Calculated properties

## Ca$_2$Pt$_4$InSi$_3$ [P$\bar{4}$m2]
DFT (r2SCAN) results
reflectance at a wavelength of 450 nm: 51 %
reflectance at a wavelength of 550 nm: 58 %
reflectance at a wavelength of 633 nm: 62 %
reflectance at a wavelength of 650 nm: 63 %